PBE predicts that sodium auride (NaAu) [Fd-3m] has a near-Fermi-level density of states (DOS, window half-width ≈ 0.2 eV) of 0.310 states/eV per atom and an avg. Fermi velocity vF of 7.515 10⁵ m/s. r2SCAN predicts that CoW2 [Fm-3m] has a near-Fermi-level density of states (DOS, window half-width ≈ 0.2 eV) of 1.361 states/eV per atom, an avg. Fermi velocity vF of 3.638 10⁵ m/s, an unscreened plasma energy averaged over polarisation directions of 6.419 eV and a bulk resistivity × MFP, directional mean of 6.131 10⁻¹⁶ Ω m². WC predicts that TiAgAl2 [P-6m2] has a near-Fermi-level density of states (DOS, window half-width ≈ 0.2 eV) of 0.462 states/eV per atom and an avg. Fermi velocity vF of 3.938 10⁵ m/s. PBE predicts that TaMo3N4 [P-6m2] has a near-Fermi-level density of states (DOS, window half-width ≈ 0.2 eV) of 0.331 states/eV per atom. LDA+SOC gives face-centered cubic aluminium a near-Fermi-level density of states (DOS, window half-width ≈ 0.2 eV) of 0.407 states/eV per atom and an avg. Fermi velocity vF of 14.16 10⁵ m/s. LDA predicts that Ta3Sn [Pm-3n] has a near-Fermi-level density of states (DOS, window half-width ≈ 0.2 eV) of 1.182 states/eV per atom. rev-vdW-DF2 predicts that ordered Nb0.5Ta0.5W [Cmm2] has a near-Fermi-level density of states (DOS, window half-width ≈ 0.2 eV) of 0.671 states/eV per atom and an avg. Fermi velocity vF of 5.804 10⁵ m/s. LDA gives CuAl3 [I4/mmm] a near-Fermi-level density of states (DOS, window half-width ≈ 0.2 eV) of 0.352 states/eV per atom and an avg. Fermi velocity vF of 12.01 10⁵ m/s. vdW-DF predicts that perovskite-type LuRh3B has a near-Fermi-level density of states (DOS, window half-width ≈ 0.2 eV) of 0.748 states/eV per atom. PBEsol predicts that hcp Cd [P63/mmc] has a near-Fermi-level density of states (DOS, window half-width ≈ 0.2 eV) of 0.232 states/eV per atom, an avg. Fermi velocity vF of 13.27 10⁵ m/s, an unscreened plasma energy averaged over polarisation directions of 7.963 eV, an intraband plasma frequency ωp (E ∥ ab) of 7.527 eV, a ħω_p,c of 8.769 eV and a bulk resistivity × MFP, directional mean of 12.17 10⁻¹⁶ Ω m². PBE+D3 gives rock salt lanthanum monoantimonide (-3% biaxial strain in the (001) plane) (remark: doubtful) a near-Fermi-level density of states (DOS, window half-width ≈ 0.2 eV) of 0.170 states/eV per atom. PBE gives Ti2Ag [I4/mmm] a near-Fermi-level density of states (DOS, window half-width ≈ 0.2 eV) of 0.713 states/eV per atom and an avg. Fermi velocity vF of 3.317 10⁵ m/s.